Computed values

## surface reaction of adsorbed Zr(C2H5)F3 with adsorbed H, giving adsorbed ZrF3 and C2H6, on the Al-terminated (110) face of D0₂₃-type ZrAl3
rev-vdW-DF2 results
remark: this method missed its lab check; the saddle is only one stage's, and another may be higher; DFT didn't follow the whole path
transition-state energy relative to the separately adsorbed reactants: 0.78 eV

## reaction MoCp2* + H* → Mo(Cp)* + CpH* on Mo/N-terminated β-Mo2N(001)
rev-vdW-DF2 results
remark: this method missed its lab check; an adsorbate's ring lies on the surface, and has nearly left its metal; a lower path, on which other bonds change too, may exist; only an estimate, as no saddle converged
transition-state energy relative to the separately adsorbed reactants: 2.27 eV

## reaction TiCpCl3* + H* → TiCpCl2* + HCl* on Al-terminated Al3Ti(110) precovered with 17.1 H per nm², 1.4 nm² cell
rev-vdW-DF2 results
remark: this method missed its lab check on clean surfaces' barriers; the layer rearranges into a higher form than its reference, and a lower one may exist; the search may have missed a lower arrangement of the layer
transition-state energy relative to the separately adsorbed reactants: 2.31 eV

## reaction Ir(C2H4)2(Cp)* + O* → Ir(cyclo[CCHCHCHCH])(C2H4)2* + OH* on Ir(111) precovered with 5.0 O per nm², 1.61 nm² cell
optB88-vdW//rev-vdW-DF2 results
remark: the same calculation in rev-vdW-DF2 missed its lab check on clean surfaces' barriers; a lower path, on which other bonds change too, may exist
transition-state energy relative to the separately adsorbed reactants: 0.62 eV